Q: What does r2SCAN give for a neutral P-on-Ge antisite in chalcopyrite ZnGeP2 (I-42d) (32-atom cell)?
A: The mean outward shift of the defect site's first shell of neighbours is -0.041 Å and the largest shift of a host atom is 0.060 Å.

Task: estimate the PBE result for a neutral missing In atom (VIn) (site 3 of 4) in In4GaAs5 (Cm) (30-atom cell).
Answer: mean outward shift of the defect site's first shell of neighbours -0.306 Å and largest shift of a host atom 0.377 Å